The neutral C self-interstitial in niobium(IV) carbide [I4/mmm, tetragonal] (Nb-rich chemical potentials, 32 atoms per supercell, biaxial ε∥ = +1.6% in (001)) was studied in PET-OMAD-S (machine-learned potential), where its formation energy equals 4.9 eV. Within SevenNet-l3i5 (machine-learned potential), the neutral O vacancy in Sr2NaO6Cl [Fm-3m, cubic] (40-atom supercell, referenced to the pure elements) is found to have a formation energy of -1.6 eV. Within r2SCAN+D3(BJ)-ATM+SOC, a neutral S vacancy (site 1 of 3) in Zr2S3Te [P3m1] (24-atom cell, from the pure elements) (remark: doubtful: it includes the strain energy of another functional's geometry) is found to have a formation energy of 2.1 eV. Within WC, a neutral Si-on-Pd antisite in PdPtSi [I-4m2, tetragonal] (24-atom supercell, referenced to the pure elements) (remark: doubtful: it includes the strain energy of another functional's geometry) is found to have a formation energy of 1.8 eV. The neutral Ba vacancy in CuBa2O2Br [R-3m, rhombohedral] (24-atom supercell, referenced to the pure elements) was studied in PBEsol, where its formation energy equals 6.5 eV. A neutral Si-on-Ir antisite in IrTi3Si4 [Pm, monoclinic] (32-atom supercell, referenced to the pure elements) was studied in LDA (remark: doubtful: it includes the strain energy of another functional's geometry), where its formation energy equals 2.2 eV. Within r2SCAN, the neutral W vacancy in W2NbCN2 [P-6m2, hexagonal] (24-atom supercell, referenced to the pure elements) (remark: doubtful: it includes the strain energy of another functional's geometry) is found to have a formation energy of 2.7 eV. Within PBE, a neutral Ru-on-Sb antisite in Ru3Sb [Pm-3m, cubic] (32-atom cell, Sb-rich growth conditions) (remark: doubtful: it includes the strain energy of another functional's geometry) is found to have a formation energy of -2.9 eV. A neutral O vacancy in alpha-SnO [P4/nmm] (32-atom cell, O-rich) was studied in rev-vdW-DF2, where its formation energy equals 4.1 eV. A neutral Cd-on-Hg antisite in HgCd2Se3 [P3m1, trigonal] (24-atom supercell, referenced to the pure elements) was studied in PBEsol, where its formation energy equals -0.7 eV. Within LDA, the neutral C vacancy (site 1 of 3) in Si2CGe [Pm, monoclinic] (24-atom supercell, referenced to the pure elements) (remark: doubtful: it includes the strain energy of another functional's geometry) is found to have a formation energy of 0.9 eV. The neutral O vacancy in low cristobalite (silicon dioxide) (24-atom cell, O-rich growth conditions) was studied in PBE (remark: doubtful: it includes the strain energy of another functional's geometry), where its formation energy equals 4.8 eV. Within PBE, a neutral B-on-Al antisite in Al2RuB6 [R-3m, rhombohedral] (36-atom supercell, referenced to the pure elements) is found to have a formation energy of 0.4 eV. Within r2SCAN+SOC, a neutral Si vacancy (site 2 of 4) in ZrTiSi4 [Amm2] (30-atom cell, from the pure elements) (remark: doubtful: it includes the strain energy of another functional's geometry) is found to have a formation energy of 0.8 eV. Within MACE-MPA-0 (machine-learned potential), a neutral Ni-on-Li antisite (next to 4 In and 4 Li) in InNiLi2 [F-43m, cubic] (32-atom supercell, referenced to the pure elements) is found to have a formation energy of 0.3 eV. A neutral P-on-Y antisite (site 3 of 3) in Y3Sc2InP6 [P3m1] (48-atom cell, from the pure elements) was studied in LDA (remark: doubtful: it includes the strain energy of another functional's geometry), where its formation energy equals 4.6 eV. Within PBE+D3(BJ), the neutral Mo vacancy (next to 3 S and 3 Se) in Mo2S3Se [P-3m1, trigonal] (36-atom supercell, referenced to the pure elements) is found to have a formation energy of 5.7 eV. A neutral S-on-Hg antisite in Zn3HgS4 [P-4m2, tetragonal] (biaxially strained by +1.2% in the (001) plane (ordered-cell indices), supercell of 32 atoms, chemical potentials of the pure elements) was studied in PET-OMat-S (machine-learned potential), where its formation energy equals 1.9 eV. Within PET-OMAD-S (machine-learned potential), a neutral Au vacancy in B2 AuMg [Pm-3m] (32-atom cell, Au-rich) is found to have a formation energy of 1.1 eV. The neutral Cu vacancy (next to 10 Cu and 2 Ni) in Cu3Ni [Cmmm, orthorhombic] (32-atom cell, Cu-rich growth conditions) was studied in MACE-MPA-0 (machine-learned potential), where its formation energy equals 1.1 eV. The neutral Sb vacancy (site 4 of 7) in Al3Ga4Sb7 [Cm, monoclinic] (42-atom supercell, referenced to the pure elements) was studied in PBEsol (remark: doubtful), where its formation energy equals 2.9 eV. Within r2SCAN, the neutral P vacancy (4-fold site) in copper diphosphide [P21/c, monoclinic] (24-atom cell, P-rich growth conditions) is found to have a formation energy of 2.6 eV. A neutral As-on-Al antisite in AlGa3As4 [Amm2, orthorhombic] (32-atom supercell, referenced to the pure elements) was studied in PBE (remark: doubtful: it includes the strain energy of another functional's geometry), where its formation energy equals 2.4 eV. The neutral O interstitial in Ag2Li [P-3m1, trigonal] (27-atom cell, Li-rich growth conditions) was studied in PBE (remark: doubtful), where its formation energy equals -2.8 eV. Within PET-MAD-S 1.6 (machine-learned potential), the neutral Au vacancy in B20 BeAu (32-atom cell, Be-rich growth conditions) is found to have a formation energy of 1.3 eV. The neutral Al vacancy in AlIn3O6 [R3, rhombohedral] (40-atom supercell, referenced to the pure elements) was studied in PBEsol (remark: doubtful: it includes the strain energy of another functional's geometry), where its formation energy equals 12.4 eV. The neutral Na self-interstitial in Nb2LiNaO6 [R3, rhombohedral] (40-atom supercell, referenced to the pure elements) was studied in PW91 (remark: doubtful: it includes the strain energy of another functional's geometry), where its formation energy equals 0.6 eV. A neutral Mo-on-Se antisite (site 2 of 3) in Mo3WSe3Te5 [P3m1, trigonal] (36-atom supercell, referenced to the pure elements) was studied in PBE (remark: doubtful: it includes the strain energy of another functional's geometry), where its formation energy equals 4.7 eV. Within optB88-vdW, the neutral Mo vacancy (site 2 of 2) in ReVMo2S8 [Pmm2, orthorhombic] (24-atom supercell, referenced to the pure elements) is found to have a formation energy of 5.3 eV. Within rev-vdW-DF2, a neutral Se-on-Mo antisite (site 1 of 3) in Mo3WSe8 [Pmm2, orthorhombic] (24-atom supercell, referenced to the pure elements) (remark: doubtful) is found to have a formation energy of 5.1 eV. Within PBE, the neutral Nb self-interstitial in Nb5Se4 [I4/m, tetragonal] (27-atom cell, Se-rich growth conditions) (remark: doubtful: it includes the strain energy of another functional's geometry) is found to have a formation energy of 4.6 eV. Within SevenNet-l3i5 (machine-learned potential), a neutral Si-on-Ge antisite (site 1 of 5) in SiGe [P1, triclinic] (30-atom cell, Si-rich growth conditions) is found to have a formation energy of 0.0 eV.